{"formula": "Ru", "sg": "P63/mmc", "case": "free-standing 1.17 nm thick (10-10) film, 10 atomic layers, both faces Ru-terminated and cut 0.78 Å above the next layer, with 8.7 F atoms/nm² adsorbed in an ordered layer on the top face", "xc": "DFT-r2SCAN", "remark": "magnetic here, unlike the bulk, perhaps spuriously; functionals differ widely on its moments", "density of states at the Fermi level (per atom of the conductor) [states/(eV atom)]": 0.931}
{"formula": "cubic Al1 Ni1", "sg": "Pm-3m", "case": "W randomly substituted for Al, c = 2.8/100 per lattice site, or 6% relative to Al sites only", "xc": "DFT-PBEsol", "density of states at the Fermi level [states/(eV atom)]": 0.43}
{"formula": "orthorhombic Si2 Ti1", "sg": "Fddd", "case": "Ru randomly substituted for Ti, c = 6.2/100 per lattice site, or 19% relative to Ti sites only", "xc": "DFT-PBEsol", "density of states at the Fermi level [states/(eV atom)]": 0.36}
{"formula": "cubic Al3 Sc1", "sg": "Pm-3m", "case": "W randomly substituted for Al, c = 5.8/100 per lattice site, or 8% relative to Al sites only", "xc": "LDA on PBEsol geometries", "density of states at the Fermi level [states/(eV atom)]": 0.40}